| crystal | symmetry | functional | result |
|---|---|---|---|
| NaCa2YCl8 | P2/m | r2SCAN+rVV10 | effective mass of holes at an angle of 7° to [10−1] 4.4 m_0; effective mass of holes at an angle of 4° to [101] 11 m_0; hole effective mass along b 41 m_0 |
| Sc2MgIn5 | Amm2 | DFT-r2SCAN | ⟨q_Bader⟩(Sc) 1.34 e; ⟨q_Bader⟩(Mg) 1.40 e; ⟨q_Bader⟩(In) -0.82 e |
| RbTaS3 | P2_1/m | r2SCAN + spin-orbit coupling | valence-band spin splitting Δ_v 0.00 meV; spin-splitting coefficient α_VB 0.00 eV Å; CB spin splitting 0.00 meV; spin-splitting parameter α of the conduction band 0.00 eV Å |
| Ba3Ag3Sn8 | C2/m | DFT-r2SCAN | worst-axis resistivity scaling figure of merit ρ_0 × λ 81.7 ×10⁻¹⁶ Ω m² |
| dittmarite-type KNiPO4·H2O | - | r2SCAN+U | avg. spin mag. moment per Ni (own + induced) 2 μ_B |
| C26H32Cd2N6O12 | P-1 | r2SCAN+rVV10 | elastic constant C44 14.5 GPa; elastic constant C55 5.7 GPa; elastic constant C66 11.8 GPa; elastic constant C14 -0.3 GPa; elastic constant C15 -0.3 GPa; elastic constant C16 -1.4 GPa |
| ZnAlB | P-3m1 | DFT-r2SCAN | interband contribution to ε_2 at 0.5 eV 104; interband contribution to ε_2 at 0.75 eV 49; interband contribution to ε_2 at 1 eV 54; interband contribution to ε_2 at 1.25 eV 47; interband contribution to ε_2 at 1.5 eV 37; interband contribution to ε_2 at 2 eV 24 |
| Cs3BSe3O12 | P2_1/c | DFT-r2SCAN | electron effective mass m_e* along the b direction 0.96 m_0; electron m* at 2° relative to the c axis 1.1 m_0; electron mass in a direction 2° away from the perpendicular to the b–c plane 1.2 m_0 |